Calculated properties

Within r²SCAN on rescaled PBEsol geometries, Co (P63/mmc) (remark: not checked against measurements) is found to have an area-normalised bulk conductance in the ballistic limit ([11̄00] direction, 300 K) of 1.03 ×10¹⁵ S/m².
RuAl (Pm-3m) was studied in PBEsol on rescaled r²SCAN geometries (remark: not checked against measurements), where its area-normalised bulk conductance in the ballistic limit ([110] direction, 300 K) equals 1.37 ×10¹⁵ S/m².